First-principles data

* orthorhombic Tl6Ti2O6S (Pmmn): r2SCAN+rVV10 largest acousto-optic figure of merit for longitudinal sound 448.85 10⁻¹⁵ s³/kg, largest Brillouin figure n⁷p²/ρv 2370 10⁻⁹ m² s/kg, change of the mean refractive index with pressure 83.67 10⁻³ per GPa, largest stress-optic coefficient 59.88 per TPa
* monoclinic HfZrCl8 (C2): r2SCAN+rVV10 largest acousto-optic figure of merit for longitudinal sound 89.24 10⁻¹⁵ s³/kg, largest Brillouin figure n⁷p²/ρv 705 10⁻⁹ m² s/kg, change of the mean refractive index with pressure 51.28 10⁻³ per GPa, largest stress-optic coefficient 10.3 per TPa
* orthorhombic BaLu2O4 (Pnma): r2SCAN largest acousto-optic figure of merit for longitudinal sound 0.54 10⁻¹⁵ s³/kg, largest Brillouin figure n⁷p²/ρv 28.0 10⁻⁹ m² s/kg, change of the mean refractive index with pressure 2.20 10⁻³ per GPa, largest stress-optic coefficient 1.32 per TPa
* monoclinic CsRbMgGeTe4 (C2): r2SCAN+rVV10 largest acousto-optic figure of merit for longitudinal sound 733.25 10⁻¹⁵ s³/kg, largest Brillouin figure n⁷p²/ρv 4246 10⁻⁹ m² s/kg, change of the mean refractive index with pressure 125.72 10⁻³ per GPa, largest stress-optic coefficient 101.19 per TPa